DFT results

crystal, space group, method, intraband plasma frequency [eV], Fermi-surface rms average of v_F [×10⁵ m/s], ρ_0 × λ [×10⁻¹⁶ Ω m²], "ω_p,min [eV]", maximum Drude plasma frequency [eV], ρλ along the most favorable axis [×10⁻¹⁶ Ω m²]
Sr2Mg4InSn3, P-4m2, r²SCAN, 3.92, 8.37, 31.1, 0.74, 4.77, 21.2
MoTi₂Ge, No. 123, r²SCAN, 3.55, 3.95, 17.0, 3.39, 3.84, 15.4
Ga₂Cu₂Hf, No. 129, r²SCAN, 5.06, 6.36, 12.9, 4.72, 5.23, 12.2
GeTaS₂, No. 194, r²SCAN, 4.11, 6.40, 21.5, 2.43, 4.73, 16.8
Ni₇SbAs₂, No. 139, r²SCAN, 4.29, 3.78, 10.7, 2.67, 4.90, 8.09
Ga₆Mg₂Ge, No. 71, r²SCAN, 8.07, 11.6, 9.46, 7.95, 8.19, 9.17
Zn₆Pd₆Y, No. 71, r²SCAN, 4.70, 5.77, 14.0, 4.37, 5.12, 13.2
Ga₂InTi₉, No. 123, r²SCAN, 2.49, 2.18, 18.3, 2.42, 2.53, 17.6
AuCu₅Pd₆, No. 65, r²SCAN, 5.18, 4.92, 11.4, 4.91, 5.63, 10.5
NbSi, No. 63, r²SCAN, 5.49, 5.85, 10.1, 4.69, 6.71, 6.45
MnLa₂C₂, No. 12, r²SCAN, 1.54, 2.24, 50.9, 0.87, 1.96, 32.5
Al₂La₂Si, No. 63, r²SCAN, 2.72, 4.26, 29.4, 1.76, 3.78, 15.4
ZnPdIr₂Mg₂Y₃, No. 38, r²SCAN, 3.40, 3.57, 16.7, 3.03, 3.95, 12.3
Sn₂Ir₃Ti₂, No. 160, r²SCAN, 1.58, 1.45, 31.5, 1.31, 2.02, 20.8
Ga₇Ag₃Mg, No. 156, r²SCAN, 6.58, 9.36, 11.3, 5.28, 7.14, 9.88
In₂NiY₆, No. 189, r²SCAN, 2.69, 3.19, 25.1, 1.53, 4.13, 11.6